- monoclinic C16H8N6 [No. 14]: r²SCAN with spin–orbit coupling spin splitting ΔEVB 0.00 meV, valence-band spin-splitting constant 0.00 eV Å, spin-orbit-induced spin splitting in the conduction band 0.00 meV, spin-splitting parameter α of the conduction band 0.00 eV Å
- K2NiTeO6 [R3]: r²SCAN with spin–orbit coupling spin splitting ΔEVB 64 meV, spin-orbit-induced spin splitting in the conduction band 11 meV
- Ga2Te2Se [Cc]: r²SCAN with spin–orbit coupling spin splitting ΔEVB 23 meV, valence-band spin-splitting constant 0.33 eV Å, spin-orbit-induced spin splitting in the conduction band 0.00 meV, spin-splitting parameter α of the conduction band 0.31 eV Å
- monoclinic NaSc(SO4)2 [No. 12]: r²SCAN with spin–orbit coupling spin splitting ΔEVB 0.00 meV, valence-band spin-splitting constant 0.00 eV Å, spin-orbit-induced spin splitting in the conduction band 0.00 meV, spin-splitting parameter α of the conduction band 0.00 eV Å
- tetragonal Cs2OsO2Br4 [No. 139]: r²SCAN with spin–orbit coupling spin splitting ΔEVB 0.00 meV, valence-band spin-splitting constant 0.00 eV Å, spin-orbit-induced spin splitting in the conduction band 0.00 meV, spin-splitting parameter α of the conduction band 0.00 eV Å
- orthorhombic lithium thioantimonite [No. 33]: r²SCAN with spin–orbit coupling spin splitting ΔEVB 0.00 meV, spin-orbit-induced spin splitting in the conduction band 3 meV
- tetragonal ordered LaOBr0.25Cl0.75 [No. 99]: r²SCAN with spin–orbit coupling spin splitting ΔEVB 0.00 meV, spin-orbit-induced spin splitting in the conduction band 0.00 meV
- rhombohedral RbK2InCl6 [No. 146]: r²SCAN with spin–orbit coupling spin splitting ΔEVB 18 meV, valence-band spin-splitting constant 0.08 eV Å, spin-orbit-induced spin splitting in the conduction band 0.00 meV
- monoclinic Rb2Cd2PoO6 [No. 12]: r²SCAN with spin–orbit coupling spin splitting ΔEVB 0.00 meV, valence-band spin-splitting constant 0.00 eV Å, spin-orbit-induced spin splitting in the conduction band 0.00 meV, spin-splitting parameter α of the conduction band 0.00 eV Å
- rhombohedral NaLi6BiO6 [No. 166]: r²SCAN with spin–orbit coupling spin splitting ΔEVB 0.00 meV, valence-band spin-splitting constant 0.00 eV Å, spin-orbit-induced spin splitting in the conduction band 0.00 meV, spin-splitting parameter α of the conduction band 0.00 eV Å
- triclinic ordered Rb3.5Na0.5ZnO3 [No. 2]: r²SCAN with spin–orbit coupling spin splitting ΔEVB 0.00 meV, valence-band spin-splitting constant 0.00 eV Å, spin-orbit-induced spin splitting in the conduction band 0.00 meV, spin-splitting parameter α of the conduction band 0.00 eV Å
- trigonal CaVAsO6 [No. 163]: r²SCAN with spin–orbit coupling spin splitting ΔEVB 0.00 meV, valence-band spin-splitting constant 0.00 eV Å, spin-orbit-induced spin splitting in the conduction band 0.00 meV, spin-splitting parameter α of the conduction band 0.00 eV Å
- cubic Cs2HgSiF6 [No. 225]: r²SCAN with spin–orbit coupling spin splitting ΔEVB 0.00 meV, valence-band spin-splitting constant 0.00 eV Å, spin-orbit-induced spin splitting in the conduction band 0.00 meV, spin-splitting parameter α of the conduction band 0.00 eV Å
- trigonal Hg2ZnS3 [No. 156]: r²SCAN with spin–orbit coupling spin splitting ΔEVB 0.00 meV, valence-band spin-splitting constant 0.10 eV Å, spin-orbit-induced spin splitting in the conduction band 0.00 meV, spin-splitting parameter α of the conduction band 0.13 eV Å
- orthorhombic ordered PbZr0.6Ti0.4O3 [No. 35]: r²SCAN with spin–orbit coupling spin splitting ΔEVB 12 meV, valence-band spin-splitting constant 0.37 eV Å, spin-orbit-induced spin splitting in the conduction band 23 meV
- Tl3PO3S [P63]: r²SCAN with spin–orbit coupling spin splitting ΔEVB 29 meV, spin-orbit-induced spin splitting in the conduction band 7 meV, spin-splitting parameter α of the conduction band 0.19 eV Å
- monoclinic ordered K0.5Li0.5NH2SO3 [No. 4]: r²SCAN with spin–orbit coupling spin splitting ΔEVB 0.00 meV, spin-orbit-induced spin splitting in the conduction band 0.00 meV
- monoclinic C16H21BrO [No. 4]: r²SCAN with spin–orbit coupling spin splitting ΔEVB 0.00 meV, spin-orbit-induced spin splitting in the conduction band 0.00 meV
- orthorhombic LiZnAsO4·H2O [No. 33]: r²SCAN with spin–orbit coupling spin splitting ΔEVB 7 meV, valence-band spin-splitting constant 0.11 eV Å, spin-orbit-induced spin splitting in the conduction band 0.00 meV
- C11H11NO5 [P-1]: r²SCAN with spin–orbit coupling spin splitting ΔEVB 0.00 meV, valence-band spin-splitting constant 0.00 eV Å, spin-orbit-induced spin splitting in the conduction band 0.00 meV, spin-splitting parameter α of the conduction band 0.00 eV Å
- orthorhombic Na(H2)(SH) [No. 26]: r²SCAN with spin–orbit coupling spin splitting ΔEVB 0.00 meV, spin-orbit-induced spin splitting in the conduction band 0.00 meV
- orthorhombic LiBC4O8 [No. 62]: r²SCAN with spin–orbit coupling spin splitting ΔEVB 0.00 meV, valence-band spin-splitting constant 0.00 eV Å, spin-orbit-induced spin splitting in the conduction band 0.00 meV, spin-splitting parameter α of the conduction band 0.00 eV Å
- orthorhombic Ba2GeTe4 [No. 40]: r²SCAN with spin–orbit coupling spin splitting ΔEVB 0.00 meV, spin-orbit-induced spin splitting in the conduction band 0.00 meV
- rhombohedral C21H21OP [No. 146]: r²SCAN with spin–orbit coupling spin splitting ΔEVB 0.00 meV, spin-orbit-induced spin splitting in the conduction band 0.00 meV